Calculated properties

PbSn2ZnS4 (Pmm2); r²SCAN; enthalpy of formation -0.48 eV/atom
orthorhombic SrSn2Se3 (#71), ε = +2.4% along [010], all other strain components zero; PET-OMAD-S (machine-learned potential); ΔE vs. the undeformed cell 5.539 meV atom⁻¹; uniaxial stress σ (positive in tension) 2.560 GPa
tetragonal Ir4ZnGa3 (#123); HSE (remark: doubtful: it includes the strain energy of another functional's geometry); enthalpy of formation -0.60 eV/atom
Ti2FeCo (P4/mmm), on the lattice of Ti2FeIr; mBEEF (remark: doubtful); density of states within about 0.2 eV of the Fermi energy 0.470 states/eV per atom; mean carrier speed at the Fermi energy 4.619 10⁵ m/s; spin polarization near EF 44.59 %; largest local magnetic moment (spin contribution) 1.515 μ_B